DFT results

At the DFT-r2SCAN level, Ga3Al5PAs7 (R3m) (at 4.5 GPa) shows a hole conductivity effective mass (directional harmonic mean) of 0.276 mₑ.

According to HSE12s, KZrS₂ (R-3m) has a density of electronic states g(E) within roughly 0.2 eV on either side of the Fermi level of 0.354 states/eV per atom and a Fermi velocity averaged over the Fermi surface of 5.800 10⁵ m/s.

At the rMS-RPBEl level, TiTa₂Mo (Immm) shows a density of electronic states g(E) within roughly 0.2 eV on either side of the Fermi level of 1.108 states/eV per atom and a Fermi velocity averaged over the Fermi surface of 3.991 10⁵ m/s.

At the DFT-r2SCAN level, WAlO₄ (C2/m) shows a crystal density of 7.519 g cm⁻³, a mean nearest-neighbour (NN) spacing of 1.913 angstrom, an a-axis lattice constant of 5.823 angstrom, a unit-cell parameter b of 12.73 angstrom, a unit-cell parameter c of 7.153 angstrom and a β (conventional cell) of 113.7 deg.

At the rev-vdW-DF2 level, In₂B₂N₃As (P3m1) shows a density of electronic states g(E) within roughly 0.2 eV on either side of the Fermi level of 0.225 states/eV per atom.

At the DFT-PBE level, Fe₂Rh₃Au₂P (Pbam) shows a total magnetic moment per atom of 0.86 μ_B/atom.

According to r2SCAN+D3(BJ), C₂₂H₂₄S₄ (P-1) has a min. optical phonon freq. at Γ (imag. as negative) of -27.81 cm^-1.

At the DFT-r2SCAN level, Sc₅Al (P-62m) shows a crystal density of 3.035 g cm⁻³, a mean nearest-neighbour (NN) spacing of 3.093 angstrom, an a-axis lattice constant of 5.599 angstrom, a unit-cell parameter c of 5.073 angstrom and a ⟨dNN⟩ (Sc site, 12-fold coordination) of 3.200 angstrom.

According to DFT-PBEsol, Ba₃NiO₄ (R-3c) has a maximum atom-resolved spin moment of 1.244 μ_B.

According to r2SCAN+rVV10, Ni3As2O8 (P-1) (remark: doubtful: it includes the strain energy of another functional's geometry) has a heat of formation of -1.25 eV atom⁻¹. When Ni3As2O8 (phase not stated) is measured, the formation enthalpy is -1849.3 kJ/mol (298.15 K).

At the HSE12s level, Fe₂Pt₃Pd₇ (C2/m) (+5.4% shear strain between [010] and [100]) shows a density of electronic states g(E) within roughly 0.4 eV on either side of the Fermi level of 0.474 states/eV per atom, a near-EF spin polarization of -50.67 %, a maximum atom-resolved spin moment of 3.992 μ_B, an E(ε) − E(0) of 10.39 meV atom⁻¹ and a shearing stress of 4.134 GPa.

According to MACE-MPA-0 (machine-learned potential), Gd₂Li₂In (P4/mbm) has a bulk modulus of 35 GPa.

According to PET-MAD-S 1.6 (machine-learned potential), MgPb₄S₅ (R-3m) has a min. optical phonon freq. at Γ (imag. as negative) of 32.41 cm^-1.

According to LAK, ScIrRh₂ (P4/mmm) has a V/N of 15.6 Å^3/atom.

At the DFT-r2SCAN level, Ru₂RhNi₂Ga₅ (R-3m) (-1% uniaxial strain along [0001]) shows a density of electronic states g(E) within roughly 0.2 eV on either side of the Fermi level of 0.382 states/eV per atom, an E(ε) − E(0) of 1.018 meV atom⁻¹ and a uniaxial stress (tension positive) of -2.505 GPa.

According to CHGNet 0.3.0 (machine-learned potential), Zr2Ti2CN3 (R3m) (-1.2% uniaxial strain along [0001]) has an E(ε) − E(0) of 0.851 meV atom⁻¹ and a uniaxial stress (tension positive) of -2.012 GPa.

At the DFT-r2SCAN level, Tl₂Ag₂SeS (I-4m2) shows an electron effective mass of 0.19 mₑ.

At the DFT (LDA) level, ZrRuSi (P-62m) (+4.5% uniaxial strain along [11-20]) shows a density of electronic states g(E) within roughly 0.2 eV on either side of the Fermi level of 0.530 states/eV per atom.

At the BEEF-vdW level, Cs₂ZnSi (Cmcm) (-1% biaxial strain in the (001) plane) shows a V/N of 40.0 Å^3/atom.

According to TASK, carbon disulfide (P4₂/mnm) (remark: doubtful) has an electron effective mass of 2.10 mₑ.

According to PET-OMat-S (machine-learned potential), As2Sb2Se3Te3 (Imm2) has a min. optical phonon freq. at Γ (imag. as negative) of -77.08 cm^-1.

At the SCAN+rVV10 level, C₁₀H₈As₃O₆Nb (C2) shows a theoretical Eg^dir of 1.857 eV.

According to DFT-HSE06, Ba₂Sc₂O₅ (Pbam) has a threshold energy for strong absorption (10 per micrometer) of 5.952 eV, a 589 nm reflectivity of 10.37 %, a refractive index at 589 nm of 1.950, an extinction coefficient at 589 nm of 0.000, a refractive index at 193 nm of 2.604 and an extinction coefficient at 193 nm of 0.293.

At the PET-OMat-S (machine-learned potential) level, RuGe₄ (P3₁21) shows a C44 of 54.42 GPa, a Voigt-Reuss-Hill Poisson ratio ν_VRH of 0.291, a longitudinal sound velocity vl (polycrystalline) of 4.723 km s⁻¹, a transverse acoustic velocity vT in polycrystalline form of 2.565 km s⁻¹ and a Debye temperature ΘD from the average sound velocity of 326.0 K.